Computed values

* K3Lu(O2)3 in P-62m: HSE06 calculated least direct gap 4.29 eV, density 3.33 g/cm³, energy above competing phases 253 meV/atom